Calculated properties

Formula  Symmetry  System  Functional  Remark  Maximum zone-center phonon frequency (no LO-TO splitting) [cm⁻¹]
hexagonal ZrPtAl  P6$_3$/mmc  -  EAM (force field)  without LO-TO splitting  252
NiSi3TaZr  Amm2  -  PBEsol  without LO-TO splitting  391
cubic TaAlCu$_4$  F$\bar{4}$3m  -  HSE06  without LO-TO splitting  358
TiSiO4  I-4m2  -  r2SCAN+D3(BJ)-ATM  without LO-TO splitting  815
orthorhombic ZrTiNbN$_3$  Imm2  -  MACE-MPA-0 (machine-learned potential)  without LO-TO splitting  484
orthorhombic MgHg$_2$Te$_3$  Imm2  at a pressure of 4 GPa  r²SCAN  without LO-TO splitting  287
tetragonal IrPt$_4$  I4/m  -  HSE06  without LO-TO splitting  179
Lu2Cu2S2TeSe  Cm  -  PBEsol  without LO-TO splitting  292
trigonal Rb$_2$AgRhH$_6$  P$\bar{3}$m1  -1.5% (0001) biaxial strain  r²SCAN  without LO-TO splitting  1834
monoclinic Ga$_2$AsSb  Cm  -  PET-OMAD-S (machine-learned potential)  without LO-TO splitting  248
orthorhombic Ru$_2$GeSb  Pmc2$_1$  -  PET-OMAD-S (machine-learned potential)  without LO-TO splitting  286
trigonal Ga$_6$Se$_5$S  P3m1  at a pressure of 6 GPa  rVV10  without LO-TO splitting  333
AuInTe2  P1  -  PBEsol  without LO-TO splitting  182
orthorhombic B$_2$NP  Pmn2$_1$  at a pressure of 3 GPa  r²SCAN  without LO-TO splitting  1004
cubic LuCo$_4$Au  F$\bar{4}$3m  -  HSE06  without LO-TO splitting  291
rhombohedral Ga$_5$Al$_2$As$_4$Sb$_3$  R3m  -1.5% (10$\bar{1}$0) biaxial strain  r²SCAN  without LO-TO splitting  382